Computed values

Q: What does HSE06 on r2SCAN geometries give for a Ga atom (bonded to 4 O at 1.85 to 1.89 Å) in low-density a-InGaZnO<sub>4</sub> model with ρ = 5.53 g·cm⁻³ (defect-free quenched configuration #2) (remark: such values missed their lab check; a learned potential made the glass)?
A: The quadrupole coupling C_Q of ⁷¹Ga is -11.1 MHz.